Task: estimate the transition-state theory on rev-vdW-DF2//r²SCAN+rVV10 (no better than guessing on published processes) result for the initial uptake of bis(ethylcyclopentadienyl)ruthenium after the inhibitor acetylacetone (enol) (100 Pa; a layer with a one-molecule gap in each cell wherever it stays) on bare Ru(0001) versus hydroxylated monoclinic ZrO2(-111), with 4.5 bridging OH per nm² (precursor at 10 Pa) (remark: this method missed its lab check on sticking probabilities; first steps on ideal surfaces, not a film's selectivity; this approach missed its lab check on selectivity; uptake on Ru(0001) may be too high; uptake on ZrO2 may be too low).
Answer: log10 of the relative uptake rate on Ru(0001) versus ZrO2 at 150 °C 21.3, log10 of the relative uptake rate on Ru(0001) versus ZrO2 at 250 °C 17.3 and log10 of the relative uptake rate on Ru(0001) versus ZrO2 at 350 °C 14.5